bixbyite In2O3 (space group Ia-3), Ga on In's site next to N on O's site, charge +2, spin 1/2, on the In site with 6 O at a mean 2.19 Å, about C1 symmetry, nucleus: In with 6 O at 2.10 to 2.26 Å, 3.15 Å from the atom with the most spin
functional: r2SCAN on HSE06 geometries
remark: the isotropic part lacks core polarization
isotropic ¹¹⁵In hyperfine coupling a: 55.5 MHz
axial ¹¹⁵In hyperfine coupling b (A∥ = a + 2b): 5.01 MHz